Computed values

According to r2SCAN+SOC, AgAuF10Li4 (Amm2, orthorhombic) (remark: doubtful: it includes the strain energy of another functional's geometry) has a mixing enthalpy with respect to Cmcm Li2AgF5 and Cmcm Li2AuF5 of 0.704 meV/atom.